Calculated properties

Compound  Space group  Case  Method  Remark  Result
tetragonal Ti4FeNi3  P4/mmm  at the lattice parameters of Ti4FePd3  r²SCAN  -  density of states within about 0.2 eV of the Fermi level 1.151 states/eV per atom
cubic WCo7  Fm-3m  -  v2-sregTM  -  density of states within about 0.2 eV of the Fermi level 0.837 states/eV per atom; spin polarisation near the Fermi level -71.04 %; largest spin moment on one atom 2.027 μB
trigonal PdAu3Ga6  P3m1  -  GGA-PBEsol  -  density of states within about 0.2 eV of the Fermi level 0.319 states/eV per atom
tetragonal MgMnCu2N  P4/mmm  -  DFT-LDA  not the ground state  density of states within about 0.2 eV of the Fermi level 0.459 states/eV per atom; spin polarisation near the Fermi level -24.50 %; largest spin moment on one atom 2.294 μB
tetragonal Pt5PdZn4  P4/mmm  -  vdW-DF-cx  -  density of states within about 0.2 eV of the Fermi level 0.421 states/eV per atom
orthorhombic HfMnCoPt  Pmmm  -  PBEsol+SOC  -  density of states within about 0.2 eV of the Fermi level 0.635 states/eV per atom; largest spin moment on one atom 3.075 μB; largest orbital moment on one atom, in size 0.044 μB
orthorhombic Ag3In5  Pmmm  -  AM05  -  density of states within about 0.2 eV of the Fermi level 0.344 states/eV per atom
monoclinic PbGe3Se6  Pm  [100]–[010] shear strain: +6.75%  DFT-LDA  -  density of states within about 0.2 eV of the Fermi level 0.336 states/eV per atom
trigonal TaPt2S3Se3  P3m1  -  r2SCAN+rVV10  -  density of states within about 0.2 eV of the Fermi level 0.247 states/eV per atom
rhombohedral DyAgSe2  R-3m  -  AM05+U  doubtful: the run may have ended in a false, metastable or unconverged electronic or spin state  density of states within about 0.2 eV of the Fermi level 1.421 states/eV per atom; mean Fermi velocity 1.247 10⁵ m/s; spin polarisation near the Fermi level -73.06 %; largest spin moment on one atom 4.594 μB
rhombohedral SrScS2  R-3m  at the lattice parameters of CaScS2  mBEEF  -  density of states within about 0.2 eV of the Fermi level 0.412 states/eV per atom; mean Fermi velocity 5.284 10⁵ m/s
α-TiPt  -  -2% (100) biaxial strain  r²SCAN  -  density of states within about 0.2 eV of the Fermi level 0.818 states/eV per atom; mean Fermi velocity 4.014 10⁵ m/s; energy relative to the unstrained cell 15.65 meV/atom; mean in-plane stress, positive in tension -8.171 GPa
cubic TaPt  Pm-3m  -  GGA-PBEsol  -  density of states within about 0.2 eV of the Fermi level 1.347 states/eV per atom; mean Fermi velocity 4.566 10⁵ m/s
A15 Cr3Ir  -  +1.5% (001) biaxial strain  r2SCAN+rVV10  -  density of states within about 0.2 eV of the Fermi level 1.458 states/eV per atom; energy relative to the unstrained cell 8.769 meV/atom; mean in-plane stress, positive in tension 7.508 GPa
tetragonal TiZr2Cu  P4mm  -  r²SCAN  -  density of states within about 0.2 eV of the Fermi level 0.721 states/eV per atom; mean Fermi velocity 2.443 10⁵ m/s
Hf3Zr2In3  Immm  -  HSE  -  density of states within about 0.2 eV of the Fermi level 0.552 states/eV per atom; shear modulus (Hill average) 49.95 GPa; Young's modulus (Hill average) 129.4 GPa; Poisson's ratio (Hill average) 0.296; longitudinal speed of sound in a polycrystal 4.144 km/s; transverse speed of sound in a polycrystal 2.231 km/s